{"formula": "B3P2Sb", "sg": "P3m1", "case": "-0.5% biaxial strain in the (0001) plane", "xc": "PET-OMat-S (machine-learned potential)", "strain energy [meV per atom]": 0.699, "mean in-plane normal stress in the tension-positive convention [GPa]": -1.624}
{"formula": "Si", "sg": "No. 206", "case": "+3% uniaxial deformation along [001]", "xc": "SG4", "strain energy [meV per atom]": 7.326, "uniaxial stress (tension positive) [GPa]": 4.241}
{"formula": "CdIn2O6Si", "sg": "No. 146", "case": "(0001) plane strained biaxially by +1.5%", "xc": "GGA-PBEsol", "strain energy [meV per atom]": 6.031, "mean in-plane normal stress in the tension-positive convention [GPa]": 5.560}
{"formula": "O3W", "sg": "No. 221", "case": "(111) plane strained biaxially by +1.2%", "xc": "PBEsol+SOC", "strain energy [meV per atom]": 3.716, "mean in-plane normal stress in the tension-positive convention [GPa]": 3.613}
{"formula": "2H-Si0.5Ge0.5", "case": "(0001) plane strained biaxially by -2.4%", "xc": "Tersoff (force field)", "strain energy [meV per atom]": 16.00, "mean in-plane normal stress in the tension-positive convention [GPa]": -5.176}
{"formula": "BeCdO2", "sg": "No. 122", "case": "+2% uniaxial deformation along [100]", "xc": "r2SCAN meta-GGA", "strain energy [meV per atom]": 1.800, "uniaxial stress (tension positive) [GPa]": 2.861}
{"formula": "AsIn4P2Sb", "sg": "No. 156", "case": "(0001) plane strained biaxially by -2%", "xc": "PET-OMAD-S (machine-learned potential)", "strain energy [meV per atom]": 7.472, "mean in-plane normal stress in the tension-positive convention [GPa]": -2.191}
{"formula": "Li3Sc3Ag3Al2Ga", "sg": "Imm2", "case": "+1% biaxial strain in the (001) plane", "xc": "r2SCAN meta-GGA", "strain energy [meV per atom]": 1.163, "mean in-plane normal stress in the tension-positive convention [GPa]": 1.100}